{"formula": "LiNaSe", "sg": "F-43m", "case": "-1.5% biaxial strain parallel to (001)", "xc": "GW (G₀W₀@PBE)", "calculated smallest direct gap [eV]": 4.143}